Computed values

formula, symmetry, system, theory, remark, result, experimental value
Ba2BiTaO6, R-3, "Cs substituting for Ba, 1 in 8", r²SCAN+D3(BJ), doubtful, substitution energy E_sub 3.71 eV, -
GdInPd (10-10) surface, P-62m, 6.6 Å film, DFT (PBEsol), -, net magnetization 2.44 Bohr magnetons per atom, -
Al7AsP3Sb3, R3m, "S_{P} center (site 2 of 3), 1 in 9", r²SCAN+D3(BJ), doubtful, net spin magnetisation per cell 0.231 Bohr magnetons; maximum spin magnetic moment on a single atom 0.011 Bohr magnetons, -
CaCu12, C2/m, "neutral C interstitial, 26-atom cell", r2SCAN meta-GGA, -, largest displacement of a host atom 0.107 Å, -
CHf4N3 (110) surface, P4/mmm, 4.5 Å film, r2SCAN meta-GGA, -, computed E_gap 0.00 eV, -
Ge5Sn, Cm, -, HSE06 hybrid DFT, doubtful, computed energy separation between the highest filled and lowest empty states 0.134 eV, -
CHf2N3Nb2, P4/mmm, -, r²SCAN+rVV10+SOC, -, electronic DOS in a window of about ±0.4 eV centered on the Fermi energy 0.397 states/eV per atom, -
Ag4AuMg2Pd5, Cm, -, MS-PBEl, -, electronic DOS in a window of about ±0.4 eV centered on the Fermi energy 0.358 states/eV per atom, -
C6NbSc3Ta2, -, "film with its surfaces parallel to the (010) planes, about 14 Å thick ({11-20} on the underlying hexagonal axes), with Y for the outermost Sc", HSE06 hybrid DFT, -, electronic DOS in a window of about ±0.2 eV centered on the Fermi energy 0.138 states/eV per atom, -
Co4Fe5, I4/mmm, -, PET-OMat-S (machine-learned potential), -, heat of formation -0.03 eV per atom, -
L12 AlCu3, -, -, r2SCAN meta-GGA, -, V/N 12.1 Å3/atom, -
P4Rh6Yb, P3, "S_{P} center (9-fold site), 1 in 12", r2SCAN meta-GGA, -, lattice parameter a 6.984 Å; c 3.715 Å; average distance from the impurity site to the 9 nearest atoms 2.472 Å; change in cell volume per atom 0.566 %, -
ordered Sn0.5Ge0.5Te, Fdd2, "neutral V_{Ge} center, 32-atom cell, from the pure elements", MACE-MPA-0 (machine-learned potential), -, formation enthalpy 0.11 eV, -
Al5O36Sc3Y16, P1, -, DFT-LDA, -, electron effective mass 0.61 mₑ, -
NbW4Mo, Amm2, -, r2SCAN meta-GGA, -, V/N 16.1 Å3/atom, -
Hf4Se10Ta, P-3m1, "As_{Se} center (site 1 of 5), 1 in 40", HSE06+D3(BJ), -, electronic DOS in a window of about ±0.4 eV centered on the Fermi energy 0.168 states/eV per atom, -
L12 Pd3Ti, Pm-3m, -, DFT (PBEsol), "doubtful: the average over energy may be far from the value at the Fermi level itself, and can even change the other way", electronic DOS in a window of about ±0.4 eV centered on the Fermi energy 0.872 states/eV per atom, -
Co4Ni3Pt, R3m, -, DFT (PBEsol), -, V/N 11.2 Å3/atom, -
As3La2Ni4Sb, P-4m2, "Pb_{Sb} center, 1 in 4", r²SCAN+SOC, doubtful: it includes the strain energy of another functional's geometry, substitution energy E_sub 1.00 eV, -
CY (010) surface, C2/m, 8.7 Å film, vdW-DF-cx, doubtful: it includes the strain energy of another functional's geometry, specific surface energy 1.79 J/m^2, -
Hf4VN4, I4/m, "(100) surface, 3.4 Å film", r2SCAN meta-GGA, -, specific surface energy 2.01 J/m^2, -
Al7As6InP2, R3m, -, HSE06 hybrid DFT, -, computed maximum gap around the Fermi energy 2.043 eV; computed energy separation between the highest filled and lowest empty states 2.043 eV, -
chalcocyanite (CuO4S), -, -, r²SCAN+D3(BJ)-ATM, not the ground state, maximum spin magnetic moment on a single atom 0.744 Bohr magnetons, "ordered moment 0.8 μB (CuO4S type, for Cu, neutron diffraction)"
Ag2CdS3SeSn, Cm, "Zn_{Ag} center, 1 in 8", BEEF-vdW, -, computed maximum gap around the Fermi energy 0.443 eV; computed energy separation between the highest filled and lowest empty states 0.000 eV, -